Computed values

At the r²SCAN+rVV10 level, B2Se3Cl3 (P6/m, No. 175) shows a density of 2.62 g/cm³, an energy above competing phases of 76 meV/atom and a cohesive energy of 3.65 eV/atom. At the r²SCAN level, FeCrO4 (iron(II) chromate) (I-4, No. 82) shows a volume of 19.4 Å³ per atom.